perovskite CsCdF₃, ε_biax = +2% in the (001) plane, all other strains zero by r2SCAN meta-GGA → energy difference ΔE with respect to the unstrained lattice 5.449 meV/atom, mean in-plane stress σ∥ (positive = tensile) 2.818 GPa
trigonal GaAl₂B₃N₆ (P3m1), +1.5% [112̄0]/[11̄00] shear strain by SevenNet-l3i5 (machine-learned potential) → energy difference ΔE with respect to the unstrained lattice 0.167 meV/atom, shearing stress (τ) 0.460 GPa
orthorhombic CrTi₂TaC₄ (Cmmm), uniaxial strain ε = +1% along [001] by MACE-MPA-0 (machine-learned potential) → energy difference ΔE with respect to the unstrained lattice 1.363 meV/atom, axial stress under uniaxial loading (tensile positive) 4.402 GPa
tetragonal Sr₂MgMoO₆, under uniaxial strain of +2.4% in the [100] direction, other dimensions fixed by DFT (PBEsol) → energy difference ΔE with respect to the unstrained lattice 4.985 meV/atom, axial stress under uniaxial loading (tensile positive) 5.341 GPa
trigonal Ta₂NbMoP₄ (P3m1), (0001) biaxial strain, ε = +4.5% by PET-OMAD-S (machine-learned potential) → energy difference ΔE with respect to the unstrained lattice 41.75 meV/atom, mean in-plane stress σ∥ (positive = tensile) 9.569 GPa
tetragonal RuAl₂ (I4/mmm), ε_biax = +1% in the (001) plane, all other strains zero by DFT (PBE) → energy difference ΔE with respect to the unstrained lattice 3.338 meV/atom, mean in-plane stress σ∥ (positive = tensile) 3.812 GPa
tetragonal Fe₂CoPd (P4/mmm), (001) biaxial strain, ε = -3% by EAM (force field) → energy difference ΔE with respect to the unstrained lattice 3.557 meV/atom, mean in-plane stress σ∥ (positive = tensile) -1.743 GPa
polar orthorhombic ZrO₂, uniaxial strain ε = -1.2% along [100] by rigid-ion Morse (force field) → energy difference ΔE with respect to the unstrained lattice 2.140 meV/atom, axial stress under uniaxial loading (tensile positive) -5.080 GPa